DFT results

alpha-quartz GeO$_{2}$, hafnium–hydrogen defect pair (Hf$_\text{Ge}$–H$_\text{i}$), defect charge +1, C1 point symmetry | RPBE at r2SCAN's lattice | length of the defect's H-O bond: 1.022 Å | H···O distance from the defect H atom to the nearest acceptor it points toward: 1.585 Å